Computed values

compound; case; method; remark; closest In···In contact within the cluster [Å]; minimum distance to surface Ru atoms [Å]; net Bader charge of the cluster [e]; total Hirshfeld spin moment of the cluster [μB]; adhesion energy of the cluster to the support, without cluster relaxation energy (positive = attractive) [eV]
In_6 supported on the 0.25 ML (2×2) phase of hcp-bound O on Ru(0001); lowest heaped or upright form; r2SCAN+rVV10; the slab's magnetism may be an artefact; 3.02; 2.69; 1.86; 0.0; 10.98